Computed values

Task: estimate the ωB97X-D3(BJ) result for gaseous TiCl3(OMe)⁻ (doublet, anion of: trichloro(methoxo)titanium).
Answer: zero-point energy 1.222 eV

Task: estimate the DFT (r2SCAN) result for a pair made of interstitial N and Si on the Hf site in monoclinic hafnium(IV) oxide (space group P2_1/c, #14) (charge +3, C1 symmetry, local vibrational mode: the 2nd highest of 4) (remark: its lab check passed, but had no case like this).
Answer: harmonic wavenumber shift Δν for ¹⁵N-for-¹⁴N substitution at the defect's nitrogen atom -16.8 cm-1 and harmonic isotopic shift on replacing ¹⁶O with ¹⁸O at a site 1.36 Å from the defect's N -9.7 cm-1

Q: What does ωB97M-V//r²SCAN+rVV10 with a CCSD(T) cluster correction give for the etch step H2O2(g) → H2O (near the surface, with no covalent bond to it) + O (on the site's own Si and its neighbour Si), with the surface's Si-Si (the named bond) parted (the first reaction of H2O2 near the Si-Si dimer bond of (*Si)2(*SiH)Si(OH)) on Si(100)-(2×1), with one H on each dimer atom (1.18 nm² cell) (remark: r2SCAN+rVV10 missed its lab check on barriers; another bond may react more easily)?
A: The intrinsic activation energy (relative to the adsorbed reactant) is 1.00 eV, the transition-state energy vs. reactants at infinite separation is 0.58 eV and the barrier height for the reverse reaction is 6.50 eV.

Task: estimate the scalar-relativistic r²SCAN result for the isolated neutral Nb–Tc diatomic system (interaction energy as a fraction of the bare internuclear repulsion, lowest state identified) (remark: not checked against measurements).
Answer: Coulomb screening factor for atoms 0.3 Å apart 0.124, Coulomb screening factor for atoms 0.35 Å apart 0.0986, Coulomb screening factor for atoms 0.4 Å apart 0.0800, Coulomb screening factor for atoms 0.45 Å apart 0.0631, Coulomb screening factor for atoms 0.5 Å apart 0.0505 and Coulomb screening factor for atoms 0.6 Å apart 0.0340

Q: What does DFT-PBEsol give for Fm3̄m GaN with oxygen on 6.25% of its anion sites and charge-compensating vacancies on 2.08% of its cation sites (Ga47N45O3 supercell, zero stress) (remark: the same calculation in r2SCAN+rVV10 missed its lab check)?
A: The relative energy with respect to the wurtzite phase is 801.1 meV per formula unit.

Q: What does HSE06 at r²SCAN's lattice give for interstitial H in gallium monoarsenide (GaAs) (charge state +1, C_3v symmetry)?
A: The H-As bond distance at the defect in the 64-site cell with one k-point is 1.529 Å.

Q: What does r²SCAN+rVV10 give for the band of the O-H stretch of hydrogen-bonded OH bonded to Mo and Si (one mode per cell) at the reacting site after the step Mo(CO)6 → Mo(CO)5* + CO on α-cristobalite SiO2(101) with 4.9 single silanols per nm² (1.6 nm² cell) (remark: the product may have lower forms)?
A: The mean bond length ⟨r⟩ of the stretching bonds is 0.977 Å, the longitudinal Cartesian force constant between the bonded atoms is 43.2 eV/Å² and the H-bond length d(H···O) is 2.07 Å.

Q: What does r²SCAN on r²SCAN+rVV10 geometries give for an I atom (bonded to Hf, and to 2 Ru of the surface; one of 2 alike) of intact adsorbed HfI4 on bare Ru(0001) surface (at a coverage of 0.99/nm²) (remark: partly dissociated, with a bond stretched by over 18%)?
A: The initial-state Bader charge of I (no core hole) is -0.38 e, the Bader charge on I in the core-hole state, including the charge of the hole is -0.04 e and the adsorbate Bader electron gain in the core-hole state (overstates charge transfer) is 0.79.

Q: What does PBEsol on rescaled r²SCAN geometries give for a free-standing 0.71 nm thick (0001) film of WC (space group P-6m2) (5 atomic layers, both faces W-terminated) (remark: this method missed its lab check on elements' work functions)?
A: The work function Φ is 4.95 eV.

Task: estimate the DFT (r2SCAN) result for H trapped at a vacancy in Ti (space group P63/mmc) (H next to 5 Ti).
Answer: H LVM energy (lowest of 3 modes, fixed host) 123 meV, H vibrational energy ħω (middle of three modes, frozen host lattice) 125 meV and highest vibrational mode energy ħω of H (host atoms fixed) 133 meV

Task: estimate the ωB97M-V//PBE0-D3(BJ) result for gaseous [Cu(OMe)]2.
Answer: ground-state spin multiplicity 1

Task: estimate the PBE0-D3(BJ)//ωB97X-D3(BJ) result for the gas-phase dissociative ionization e⁻ + Mo(allyl)(CO)2 → Mo(CO)2⁺ + allyl + 2 e⁻ (remark: not checked against measurements; a ground state's spin is unsure).
Answer: thermochemical reaction threshold ΔE(0 K) 9.99 eV

Task: estimate the r²SCAN-D4//ωB97X-D3(BJ) result for gaseous GaMe(O2CH) (name: (formato)(methyl)gallium) (remark: not checked against measurements).
Answer: vertical ionization energy 7.96 eV, adiabatic ionization energy (AIE) 6.81 eV, EA_v 0.94 eV, adiabatic electron affinity 1.52 eV and vertical detachment energy of the anion 2.08 eV

Task: estimate the HSE06 on r²SCAN geometries result for a Ga atom (bonded to 6 O; 3.85 Å from the defect) at an O vacancy holding one H (charge +1; as H on metal; the missing O was bonded to 3 Ga; nearest metals Ga at 1.7 Å, Ga at 2.5 Å, Ga at 2.6 Å, Ga at 3.6 Å and Ga at 3.6 Å) in amorphous Ga2O3 (remark: such values missed their lab check; a learned potential made the glass; includes a lasting rearrangement of the glass).
Answer: gallium-71 quadrupolar coupling C_Q -19.5 MHz

Task: estimate the ωB97M-V//PBE0-D3(BJ) result for the gas-phase reaction RhCl(CO)2 + H2 → RhH(CO)2 + HCl (remark: not checked against measurements; the saddle lies below the separated products; a lower saddle may have been missed; oxidative addition wasn't searched).
Answer: apparent enthalpy barrier of the single step at 298 K, relative to infinitely separated reactants 25.1 kJ mol⁻¹, one-step Gibbs free energy barrier at 298 K and 1 bar relative to the separated reactants 57 kJ mol⁻¹, one-step Gibbs free energy barrier at 500 K and 1 bar relative to the separated reactants 80 kJ mol⁻¹ and one-step Gibbs free energy barrier at 700 K and 1 bar relative to the separated reactants 103 kJ mol⁻¹

Task: estimate the scalar-relativistic PBE0 result for the isolated neutral H–Pd diatomic system (lowest state found, referenced to the free atoms) (remark: not checked against measurements).
Answer: interatomic potential energy U(r) at r = 0.6 Å 55.73 eV, interatomic potential energy U(r) at r = 0.7 Å 30.13 eV, interatomic potential energy U(r) at r = 0.8 Å 16.15 eV, interatomic potential energy U(r) at r = 0.9 Å 8.158 eV, interatomic potential energy U(r) at r = 1 Å 3.470 eV and interatomic potential energy U(r) at r = 1.1 Å 0.698 eV

Task: estimate the harmonic transition-state theory on rev-vdW-DF2 result for the loss of one B atom from adsorbed BN(CH3)2 to the W(110) surface, leaving N(CH3)2* and B* (remark: this method missed its lab check on barriers).
Answer: log10 k_f(200 °C) in s⁻¹ -0.5, log10 k_f(300 °C) in s⁻¹ 1.9, log10 k_f(400 °C) in s⁻¹ 3.5 and log10 of the reverse reaction rate per site in s⁻¹ at unit coverages and 300 °C 5.5

Q: What does DD-RSH-CAM give for interstitial Mg in alpha-quartz germanium(IV) oxide (space group P3_121, #152)?
A: The distance between Mg and its nearest neighbor O in the +2 charge state is 2.03 Å and the distance between Mg and its nearest neighbor O in the 0 charge state is 1.82 Å.

Q: What does a mean-field microkinetic model on rev-vdW-DF2 (worse than guessing on published processes) give for thermal ALD of TiSi2 on Si-terminated C54-TiSi2(111) from Ti(CH3)2Cp2, then SiH4 (doses: 10 Pa for 2 s then 100 Pa for 10 s, with 5 s purges) (remark: this model missed its lab check; the model has no sink for the precursor's carbon, so any that stays limits growth; saturation is unsure, as dense layers rebuild the surface; no growth of TiSi2, with solid SiC favoured; that may be false, as this functional puts deposition too far uphill; not yet steady)?
A: The net growth per cycle of silicon at a deposition temperature of 400 °C is 0.00 atoms/nm² and the net growth per cycle of titanium at a deposition temperature of 400 °C is 0.00 atoms/nm².

Q: What does RPBE//rev-vdW-DF2 give for the elementary step Al(CH3)Cl2* → Al(CH3)Cl* + Cl* at the Al/Sc-terminated (111) surface of Al3Sc (remark: this method puts whole depositions too far uphill)?
A: The reaction energy at infinite separation of the adsorbed species is -0.23 eV.

Q: What does r²SCAN+rVV10 give for trimethylaluminium adsorbed on a full inhibitor layer of acetic acid (bound by AcOH → C2H3O2* + ½ H2; 6.7 per nm²), less one molecule per cell, on pristine Cu(111) (1.48 nm² of surface per supercell) (remark: not checked against measurements; the inhibitors move aside, over an unknown barrier)?
A: The E_ads of the molecule (negative = bound) is -1.25 eV.

Task: estimate the PW6B95-D3(BJ)//ωB97X-D3(BJ) result for the gas-phase reaction MoOCl4 + SiH(OSiH3)3 → MoH(O)Cl3 + SiCl(OSiH3)3 (second reactant: a molecular model of a hydride; surface modeled: silica) (remark: not checked against measurements; part of the path wasn't followed, so the barrier may be higher).
Answer: enthalpy barrier at 298 K with respect to the free reactants on the singlet potential energy surface 45.4 kJ mol⁻¹

Task: estimate the B2GP-PLYP-D3(BJ)//ωB97X-D3(BJ) result for the gas-phase ion-pair formation e⁻ + Ru(allyl)2(cod) → Ru(allyl)(cod)⁺ + allyl⁻ + e⁻ (cod: 1,5-cyclooctadiene) (remark: not checked against measurements).
Answer: thermochemical reaction threshold ΔE(0 K) 8.51 eV

Task: estimate the ωB97M-V//ωB97X-D3(BJ) result for the gas-phase dissociative electron attachment e⁻ + TiCl3(OSiMe3) → TiCl3 + OSiMe3⁻ (remark: not checked against measurements).
Answer: thermochemical reaction threshold ΔE(0 K) 1.72 eV